derived from the filling of voids (a learned potential's choice of filling) predicts that K2VO(P2O7) (#19) has a Li intercalation capacity of 82 mAh/g. r²SCAN+U gives Fe2W2MoO12 (#60) (element: Li) a Li intercalation capacity of 69 mAh/g. derived from the filling of voids (a learned potential's choice of filling) predicts that Na2TiMoO6 (C2) (element: Li) has a Li intercalation capacity of 92 mAh/g.